{"formula": "Ce1 Co1 O8 Pa2", "sg": "P2/m, No. 10", "xc": "r²SCAN+U shifted to the HSE06 gap", "static refractive index n(0)": 2.29, "optical dielectric constant": 5.24, "refractive index at 589 nm": 2.38, "optical birefringence (λ → ∞)": 0.048, "optical birefringence at 589 nm": 0.064, "Vd": 16}
{"formula": "BaAgRhF6", "sg": "P312", "xc": "r²SCAN", "average volume per atom [Å3/atom]": 17.5}
{"formula": "Ba12Au6Sn", "sg": "Im-3", "xc": "r²SCAN", "modulus of rigidity [GPa]": 8.4, "Young's modulus E [GPa]": 21.8, "Poisson coefficient": 0.30, "calculated density [g/cm3]": 6.33, "bulk modulus B [GPa]": 18.2, "universal anisotropy index (5G_V/GR + KV/KR − 6)": 0.49}
{"formula": "SnGeO3", "sg": "C2/c", "xc": "r²SCAN", "E_form [eV/atom]": -1.56}
{"formula": "O9 Ru2 Sc1 Sr3", "sg": "P-3m1, No. 164", "xc": "HSE06", "computed bandgap energy [eV]": 0.00}
{"formula": "Ga2 Si4 Sr3", "sg": "C2/m, No. 12", "xc": "r²SCAN", "plasma energy ħω_p [eV]": 1.35, "square root of the mean-square Fermi velocity [×10⁵ m/s]": 3.88, "bulk resistivity × electron mean free path [×10⁻¹⁶ Ω m²]": 115, "smallest intraband plasma frequency [eV]": 0.92, "max. plasma freq. [eV]": 1.55, "product of resistivity and electron mean free path along the most favourable axis [×10⁻¹⁶ Ω m²]": 87.3}
{"formula": "Au15 Ca2 In2", "sg": "R-3m, No. 166", "xc": "r²SCAN", "Au 5d orbital occupancy per atom": 9.8, "occupied Au 5d band center relative to the Fermi level [eV]": -4.54, "In 5s orbital occupancy per atom": 1.5, "occupied In 5s band center relative to the Fermi level [eV]": -5.29, "In 5p orbital occupancy per atom": 2.3, "occupied In 5p band center relative to the Fermi level [eV]": -3.69}
{"formula": "Gd10C4Cl17", "sg": "P-1", "xc": "r²SCAN+rVV10", "modulus of rigidity [GPa]": 12.8, "Young's modulus E [GPa]": 33.5, "Poisson coefficient": 0.31, "calculated density [g/cm3]": 4.73, "bulk modulus B [GPa]": 28.1, "universal anisotropy index (5G_V/GR + KV/KR − 6)": 5.3}
{"formula": "Ir1 Mg6 Pt1 Sr2", "sg": "Fm-3m, No. 225", "xc": "r²SCAN", "partial DOS of Sr 4d states at EF per eV and Sr atom": 0.74, "partial DOS of Ir 5d states at EF per eV and Ir atom": 0.26, "partial DOS of Pt 5d states at EF per eV and Pt atom": 0.11}
{"formula": "Sb3 Si3 Ti10", "sg": "P-62m, No. 189", "xc": "r²SCAN", "N(EF) [per eV per atom]": 0.76}
{"formula": "Ru4 Sn1 Ti3", "sg": "Pmmm, No. 47", "xc": "r²SCAN", "reflectivity (450 nm) [%]": 57, "reflectivity (550 nm) [%]": 58, "reflectivity (633 nm) [%]": 57, "reflectivity (650 nm) [%]": 57}
{"formula": "V3AlH3", "sg": "Pm-3n", "xc": "r²SCAN", "Im ε_inter at ħω = 3 eV": 15, "Im ε_inter at ħω = 5 eV": 5.0}
{"formula": "C₂₂H₃₄Co₂N₂O₂₀", "sg": "P-1, No. 2", "xc": "r²SCAN+rVV10 shifted to the HSE06 gap", "energy at which direct absorption first reaches 1 per micrometre [eV]": 3.93, "computed absorption onset relative to the band gap [eV]": 0.18, "energy at which direct absorption first reaches 10 per micrometre [eV]": 5.99, "absorption coefficient at 589 nm from direct transitions [per μm]": 0.00, "ideal solar cell efficiency for a 0.5 μm thick absorber with direct absorption only [%]": 0.1}
{"formula": "Ba1 Cu2 O10 Sr1 Y4", "sg": "Pmc2₁, No. 26", "xc": "r²SCAN", "ΔE_hull [meV per atom]": 21, "cohesive energy of the solid [eV/atom]": 6.12, "calculated density [g/cm3]": 5.95}
{"formula": "Ag1 Br4 K2", "sg": "P4/mmm, No. 123", "xc": "r²SCAN+rVV10", "conduction-band density-of-states effective mass [m₀]": 7.0, "effective density of states for electrons at T = 300 K [per cm³]": 4.7e+20, "energy of the next same-spin conduction band above the lowest conduction band [eV]": 3.05, "effective mass of holes [m₀]": 1.7, "effective hole mass for density of states calculations [m₀]": 5.6, "effective density of states in the valence band at 300 K [per cm³]": 3.3e+20}
{"formula": "P2 Se3 Sn1 Y6", "sg": "C2/m, No. 12", "xc": "r²SCAN", "Im ε_inter at ħω = 3 eV": 6.8, "Im ε_inter at ħω = 5 eV": 7.4}